Zn<sub>3</sub>GeN (Pm-3m) / r²SCAN / mean atomic volume: 14 Å³/atom
SrCa3Au2Sb2 (P-4m2) / PET-OMAD-S (machine-learned potential) / B<sub>0</sub>: 47 GPa
TiNi<sub>2</sub>Al<sub>3</sub> intermetallic (P4/mmm) / GGA-PBEsol / mean atomic volume: 13 Å³/atom
La2O2Te (P-3m1) / GGA-PBEsol / Debye characteristic temperature from elastic data: 313.8 K